DFT results

## Co native-oxide model wurtzite CoO(0001) (5.7 bridging OH/nm²) vs. a-SiO₂ (4.1 OH/nm²), initial uptake of Hf(NO3)4 with no inhibitor, precursor pressure at the surface 10 Pa
transition-state theory on rev-vdW-DF2//r2SCAN+rVV10 (no better than guessing on published processes) results
remark: this method missed its lab check on sticking probabilities; first steps on ideal surfaces, not a film's selectivity; one patch of a glass that a learned potential made; the slab has a lower form; this approach missed its lab check on selectivity; this method nearly closes the oxide's gap; uptake on oxidised Co may be too high
lg of the uptake rate on surface-oxidised Co relative to that on SiO₂, at 150 °C: 4.7
lg of the uptake rate on surface-oxidised Co relative to that on SiO₂, at 250 °C: 5.0
lg of the uptake rate on surface-oxidised Co relative to that on SiO₂, at 350 °C: 5.2